First-principles data

With HSEsol, we obtain for orthorhombic In4N3As (Pmm2) an atomic volume of 18 Å^3/atom.

With PET-OMat-S (machine-learned potential), we obtain for orthorhombic Hf-Co-Al compound Hf2Co3Al (Cmmm) an atomic volume of 14 Å^3/atom.